compound, symmetry, case, functional, remark, result
α-GeSe, Pnma, interstitial Pd, DD-RSH-CAM, a lower state may be missing; a charge may not be stable; this method missed its lab check on levels, zero phonon line (electron capture at charge +1) 0.91 eV
the aqueous cleavage of the Si-Br bond of Si(SiH3)3-Br (a cluster model of silicon after a halogen's etch) by F⁻, -, "6 further explicit waters, etchant at 1 mol/L, associative path", r2SCAN-D4/SMD//B3LYP-D4, this method missed its lab check, "Gibbs energy of the reactant complex relative to the separated reactants (25 °C) 25.4 kJ/mol; Gibbs energy of the intermediate relative to the separated reactants (adduct, 25 °C) -22.9 kJ/mol; Gibbs energy of the product complex relative to the separated reactants (25 °C) -39.9 kJ/mol"
α-MoO3(010) (initially bare) at a coverage of 7.0 HCl/nm², -, surface unit cell of 1.29 nm², r2SCAN+rVV10, "a rebuilt layer, which a real surface needn't reach; the slab may be too thin", mean Bader charge before the modification (lifted surface Mo bonded to 1 Cl of the added atoms) 2.80 e; mean Bader charge after the modification (lifted surface Mo bonded to 1 Cl of the added atoms) 2.67 e; mean length of the intact back bonds to O before the modification (lifted surface Mo bonded to 1 Cl of the added atoms) 1.956 Å; mean length of the intact back bonds to O after the modification (lifted surface Mo bonded to 1 Cl of the added atoms) 1.898 Å
polar orthorhombic HfO2, "Pca2_1, orthorhombic", "O_i-O_i associate, charge -1, spin 1/2, about C1 symmetry, nucleus: Hf with 8 O at 2.03 to 2.29 Å, 4.29 Å from the atom with the most spin", PBEsol on HSE06 geometries, this charge is never the stable one; the electron may be partly the host's own; the isotropic part lacks core polarization, isotropic ¹⁷⁷Hf hyperfine coupling a 6.31 MHz; axial ¹⁷⁷Hf hyperfine coupling b (A∥ = a + 2b) 3.94 MHz
ordered GeSe0.75S0.25, "P-1, triclinic", "Zn_i, ordered alloy", r2SCAN+rVV10 with HSE06 band edges, a lower state may be missing, zero phonon line (hole capture at charge +1) 0.77 eV
ScAl3, "Pm-3m, cubic", "Re diffusion by exchange with a vacancy, substitutional on the Al site, paired with an Al vacancy, chemical potentials limited by the elemental phases or spontaneous vacancy formation, competing compounds neglected", RPBE on r2SCAN geometries, the same calculation in r2SCAN missed its lab check; diffusion in real samples may be far faster, activation energy of diffusion with equilibrium vacancies (Al-rich) 3.54 eV; activation energy of diffusion with equilibrium vacancies (Sc-rich) 2.96 eV
sphalerite (ZnS), -, "V_S-H_i associate, charge state -1", r2SCAN, "such values missed their lab check, which had only other elements", initial-state Zn 2p binding-energy shift from the perfect crystal (mean over 2 atoms 3.9 Å from the defect's centre) -0.30 eV; initial-state S 2p binding-energy shift from the perfect crystal (mean over 4 atoms 4.3 Å from the defect's centre) -0.60 eV
Ta3N5, Cmcm, "Co on Ta's site, on the 4c site with 6 N neighbours at a mean 2.08 Å", DD-RSH-CAM, this charge state isn't settled, "distance from the Co atom to its nearest neighbour, N (charge -3) 2.04 Å; displacement of the Co atom from the lattice site (charge -3) 0.09 Å"
uncovered (110) face of tungsten, -, "I atom (bonded to C, and to 2 W of the surface) of intact adsorbed EtI, 0.88 nm⁻² coverage", RPBE ΔSCF on r2SCAN+rVV10 geometries, "its lab check passed, but had no case like this; at best metastable, as a reacted form is lower", "core-level I 3d5/2 binding energy (from the Fermi level, calibrated to one measured line) 620.80 eV"
the aqueous cleavage of the Si-O bond of Si(NH2)(OH)2-OSiH3 (a cluster model of silicon oxynitride) by HF with HCl, -, "3 further explicit waters, etchant at 1 mol/L, its parts already together, associative path", ωB97M-V/C-PCM//B3LYP-D4, "this method missed its lab check; the change with temperature is unreliable; probably overstates the barrier, as another protonated group would leave first", "log10 of the Eyring rate per bond in s⁻¹ (80 °C, 1 mol/L of preassociated etchant) 8.4"
wurtzite AlN, P63mc, "Ta on Al's site, charge 0, spin 1, about C3v symmetry, nucleus: Al with 4 N at 1.87 to 1.91 Å, 3.31 Å from the atom with the most spin, mean of 3 alike", PBEsol on HSE06 geometries, the isotropic part lacks core polarization, isotropic ²⁷Al hyperfine coupling a 8.86 MHz; axial ²⁷Al hyperfine coupling b (A∥ = a + 2b) 0.60 MHz
SiC, P63mc, "cleavage through a sheet of interstitial H in the (0001) plane, 4H polytype, 6.1 H per nm² or 1 per 2 primitive cells of the plane, neutral cell, cut between atomic planes 1.89 Å apart, with Si outermost on one side and C on the other", r2SCAN, not checked against measurements, peak traction (in rigid separation) 26.5 GPa; relative change in the peak traction (from the pure crystal's) -53.8 %